Simulation summary

| compound | symmetry | case | method | remark | result |
|---|---|---|---|---|---|
| TiMo3S6Se2 | - | sheet, +2% biaxial strain in its plane | PET-OMat-S (machine-learned potential) | - | strain energy 9.107 meV atom⁻¹; mean normal membrane stress (tension positive) 2.342 N/m |
| HfZrSi2O8 | I-4m2 | +6.75% shear strain between [110] and [001] | GGA-PBE | - | strain energy 16.31 meV atom⁻¹; shearing stress 6.899 GPa |
| GeSnSe4 | - | sheet, in-plane εxx = εyy = +1.6% | LDA | - | strain energy 5.363 meV atom⁻¹; mean normal membrane stress (tension positive) 1.415 N/m |
| GeSi4C5 | Cm | -1.5% strain applied along the [010] axis | RPBE+D3 | doubtful: it includes the strain energy of another functional's geometry | strain energy 5.614 meV atom⁻¹ |
| NaCl-type HfC | - | (110) in-plane biaxial strain of -1% | GGA-PBEsol | doubtful | strain energy 4.339 meV atom⁻¹ |
| InSe | R3m | (0001) in-plane biaxial strain of -0.75% | PBE+D3(BJ) | - | strain energy 0.973 meV atom⁻¹; average of the two in-plane principal stresses (tension taken as positive) -0.576 GPa |
| Ge3Si3N8 | Cc | shear strain of +3% between the [010] and [001] directions | GGA-PBEsol | - | strain energy 3.138 meV atom⁻¹; shearing stress 2.909 GPa |
| SiSn | R3m | -0.75% strain applied along the [11-20] axis | MACE-MPA-0 (machine-learned potential) | - | strain energy 0.285 meV atom⁻¹; σ (uniaxial, tension positive) -0.443 GPa |
| Sn2CdMgO6 | R3 | (10-10) in-plane biaxial strain of -0.75% | SevenNet-0 (machine-learned potential) | - | strain energy 0.878 meV atom⁻¹; average of the two in-plane principal stresses (tension taken as positive) -1.509 GPa |
| wurtzite InSb | P6_3mc | (10-10) in-plane biaxial strain of -1% | GGA-PBE | - | strain energy 1.618 meV atom⁻¹; average of the two in-plane principal stresses (tension taken as positive) -0.735 GPa |
| SiGe | R-3m | (0001) in-plane biaxial strain of +2% | GGA-PBE | - | strain energy 9.562 meV atom⁻¹; average of the two in-plane principal stresses (tension taken as positive) 3.354 GPa |
| alpha-quartz SiO2 | P3_221 | (0001) in-plane biaxial strain of -1% | LDA | - | strain energy 0.986 meV atom⁻¹; average of the two in-plane principal stresses (tension taken as positive) -0.876 GPa |